{"formula": "TaPtSe4", "sg": "P2/m", "case": "at 0.5 GPa", "xc": "rev-vdW-DF2", "density of states within about 0.2 eV of the Fermi level [states/eV per atom]": 0.551}